Computed values

Formula	Space group	Case	Functional	Remark	Surface energy per unit area [J m-2]
Ag2GeSSe2	Cmc21	(100) surface, 6.1-Å-thick slab	vdW-DF3-opt2	doubtful: it includes the strain energy of another functional's geometry	0.3
MgGa2Al2	I4/mmm	(100) surface, 8.2-Å-thick slab	HISS	doubtful: it includes the strain energy of another functional's geometry	0.9
ZrPd2Sb	P63/mmc	(10-10) surface, 7.7-Å-thick slab	DFT-PBEsol	-	1.6
Pd7In	I4/mmm	(100) surface, 5.9-Å-thick slab	DFT-HSE06	doubtful: it includes the strain energy of another functional's geometry	1.5